Computed values

1. UNH (R-3m): r2SCAN interband ε2 (0.5 eV) 31, interband ε2 (0.75 eV) 23, interband ε2 (1 eV) 13, interband ε2 (1.25 eV) 10, interband ε2 (1.5 eV) 6.5, interband ε2 (2 eV) 3.6
2. Pd2Sr2Sb3 (Cmcm): r2SCAN+rVV10 electrons per atom (filled shells, Pd 4d) 9.4, band centre from the Fermi level (filled shells, Pd 4d) -2.98 eV, electrons per atom (filled shells, Sb 5s) 1.7, band centre from the Fermi level (filled shells, Sb 5s) -9.55 eV, electrons per atom (filled shells, Sb 5p) 3.9, band centre from the Fermi level (filled shells, Sb 5p) -2.89 eV